LAK on r²SCAN geometries run on amorphous gallium-zinc oxide (5:1 Ga:Zn), O atom (bonded to 3 Ga and 1 Zn; 2.62 Å from the defect) at interstitial H (charge -1; as H on metal; nearest metals Ga at 1.5 Å, Zn at 2.2 Å, Ga at 2.7 Å, Ga at 3.0 Å and Ga at 3.3 Å) (remark: such values missed their lab check; a learned potential made the glass; usually not the lowest form at this charge; includes a lasting rearrangement of the glass; the sign means little, as η is near 1) finished: quadrupole coupling C_Q of ¹⁷O = 4.33 MHz
r²SCAN on r²SCAN+rVV10 geometries run on vitreous Si4O5N2, reaction Si-O + HCl → Si-Cl + H-O of one molecule with one Si-O bond, 3-bond average, typical sites (remark: barely checked against measurements; a learned potential made the glass; probably about 0.2 eV too low, to judge by coupled cluster on molecules; many such bonds gave no path; at some sites the attacked bond doesn't fully break; at some sites a higher saddle may lie on the way) finished: transition-state energy (relative to the free gas and the empty glass) = 1.99 eV, activation barrier (from the molecule's lowest state beside the bond) = 1.26 eV